rhombohedral Ta₃Nb₄ (R3m, no. 160) | SevenNet-0 (machine-learned potential) (remark: without LO-TO splitting) | ω_max(Γ) 139 cm-1
triclinic Bi₂SO₅ (P1, no. 1) | vdW-DF-cx | effective mass of electrons 0.54 m_e